crystal; space group; system; method; valence band maximum below the vacuum level [eV]
MgZn2S3; Cmc21; (110) surface, ending in Zn2S2 over MgZnS2, from the bulk band edges; HSE06 hybrid DFT; 7.0
triclinic cupric tungstate (101) surface; P-1; terminated by O over O, from the bulk band edges; r2SCAN meta-GGA; 8.1
CuPO₃F (copper(II) monofluorophosphate); P-1; (011) surface plane, terminated by F over O, from the bulk band edges; HSE06 hybrid DFT; 8.8
Al1 Cr1 O6 Ta1 (110) surface; P4₂nm; terminated by 3 O over Al₂Cr₂Ta₂O₆, from the bulk band edges; HSE06 hybrid DFT; 7.8
Co1 Na5 O2 S1 (100) surface; P4/mmm; terminated by Na₃CoO₂ over Na₂S, from the bulk band edges; r2SCAN meta-GGA; 3.1
HfTi2Pd4Sb4; I-42m; (101) surface, ending in half a plane of Sb over Pd, from the bulk band edges; r2SCAN meta-GGA; 4.7
Al1 Lu3 O6 (10-11) surface; R-3; terminated by half a layer of Lu over O, from the bulk band edges; r2SCAN meta-GGA; 5.2
Mg2 P4 Si1 Sn1 (110) surface; I-4; terminated by P over MgSn, from the bulk band edges; HSE06 hybrid DFT; 5.9